Simulation summary

[r2SCAN meta-GGA] cadmium diarsenide in I4122, tetragonal, Br atom occupying an As lattice site, 1-in-16 replacement: substitutional energy = 0.88 eV
[vdW-DF3-opt2] zinc tantalate in P42/mnm, tetragonal, Ir atom occupying a Zn lattice site, 1-in-4 replacement (remark: doubtful): substitutional energy = 3.71 eV
[r2SCAN meta-GGA] AlFeCo2 in Fm-3m, cubic, Cu atom occupying a Co lattice site, 1-in-16 replacement: substitutional energy = 0.55 eV
[DFT-LDA] Bi2YLa in R-3m, rhombohedral, Ge atom occupying a Bi lattice site, 1-in-14 replacement (remark: doubtful: it includes the strain energy of another functional's geometry): substitutional energy = 0.72 eV